First-principles data

According to B2GP-PLYP-D3(BJ)//ωB97X-D3(BJ), gaseous MoF5(NHtBu) (name: (tert-butylamido)pentafluoromolybdenum) (remark: not checked against measurements) has a vertical ionization potential of 10.62 eV, a vertical first electron affinity of 2.61 eV, an EA_ad of 3.31 eV and a vertical photodetachment energy of the anion of 3.58 eV. At the B2GP-PLYP-D3(BJ)//ωB97X-D3(BJ) level, gaseous MoMe3 (name: trimethylmolybdenum) (remark: not checked against measurements) shows a vertical ionization potential of 7.62 eV, an adiabatic ionization energy of 7.40 eV and a vertical first electron affinity of 0.05 eV. According to CCSD(T)//ωB97X-D3(BJ), gaseous Ru(O)H2 (name: dihydridooxoruthenium) (remark: not checked against measurements; spin-contaminated) has a vertical ionization potential of 9.15 eV. At the B2GP-PLYP-D3(BJ)//ωB97X-D3(BJ) level, gaseous TiF4(PMe3) (name: tetrafluoro(trimethylphosphine)titanium) (remark: not checked against measurements) shows a vertical ionization potential of 9.65 eV, an adiabatic ionization energy (cation is a weakly bound complex of fragments) of 8.18 eV, a vertical first electron affinity of 0.24 eV, an EA_ad of 1.13 eV and a vertical photodetachment energy of the anion of 1.92 eV. According to ωB97M-V//ωB97X-D3(BJ), gaseous GaHF (name: fluorohydridogallium) (remark: not checked against measurements) has a vertical ionization potential of 9.03 eV, an adiabatic ionization energy of 7.91 eV, a vertical first electron affinity of 1.34 eV, an EA_ad of 1.74 eV and a vertical photodetachment energy of the anion of 2.00 eV. At the B2GP-PLYP-D3(BJ)//ωB97X-D3(BJ) level, gaseous TiF(NMe2) (name: (dimethylamido)fluorotitanium) (remark: not checked against measurements) shows a vertical ionization potential of 6.67 eV and an adiabatic ionization energy of 6.48 eV. At the CCSD(T)//ωB97X-D3(BJ) level, gaseous AsF3 (name: arsenic trifluoride) shows a vertical ionization potential of 12.87 eV. According to CCSD(T)//ωB97X-D3(BJ), gaseous [AlH3]2 (name: aluminium trihydride dimer) has a vertical ionization potential of 11.29 eV and an adiabatic ionization energy of 9.75 eV. According to B2GP-PLYP-D3(BJ)//ωB97X-D3(BJ), gaseous Si(allyl)F3 (name: (allyl)trifluorosilane) (remark: not checked against measurements) has a vertical ionization potential of 10.08 eV and an adiabatic ionization energy of 9.51 eV. At the r2SCAN-D4//ωB97X-D3(BJ) level, gaseous GaClI (name: chloroiodogallium) (remark: not checked against measurements) shows a vertical ionization potential of 8.77 eV, an adiabatic ionization energy of 7.85 eV and an EA_ad of 2.99 eV. According to CCSD(T)//ωB97X-D3(BJ), gaseous ScMe2 (name: dimethylscandium) (remark: not checked against measurements) has a vertical ionization potential of 6.18 eV, an adiabatic ionization energy of 6.08 eV and a vertical first electron affinity of 0.96 eV. At the r2SCAN-D4//ωB97X-D3(BJ) level, gaseous Mg(NMe2) (name: (dimethylamido)magnesium) (remark: not checked against measurements) shows a vertical ionization potential of 7.16 eV, a vertical first electron affinity of 0.96 eV, an EA_ad of 1.07 eV and a vertical photodetachment energy of the anion of 1.09 eV. According to r2SCAN-D4//ωB97X-D3(BJ), gaseous SiH(NMe2)3 (name: tris(dimethylamino)silane (3DMAS)) (remark: not checked against measurements) has a vertical ionization potential of 7.12 eV and an adiabatic ionization energy of 6.90 eV. According to B2GP-PLYP-D3(BJ)//ωB97X-D3(BJ), gaseous Si(OH)(OEt) (name: ethoxo(hydroxo)silicon) (remark: not checked against measurements) has a vertical ionization potential of 9.20 eV and an adiabatic ionization energy of 8.55 eV. At the B2GP-PLYP-D3(BJ)//ωB97X-D3(BJ) level, gaseous AlMe2(OiPr) (name: isopropoxodimethylaluminium (DMAI)) (remark: not checked against measurements) shows a vertical ionization potential of 9.67 eV and an adiabatic ionization energy of 8.89 eV. According to B2GP-PLYP-D3(BJ)//ωB97X-D3(BJ), gaseous Zr(SH)4 (name: tetrakis(sulfanyl)zirconium) (remark: not checked against measurements) has a vertical ionization potential of 9.72 eV, an adiabatic ionization energy of 9.03 eV, a vertical first electron affinity of 0.92 eV, an EA_ad of 1.51 eV and a vertical photodetachment energy of the anion of 1.81 eV.